Simulation summary

rock-salt LaS
functional: r2SCAN meta-GGA
electron-phonon coupling constant λ: 0.421
average distance an electron travels between collisions at 300 K: 6.533 nm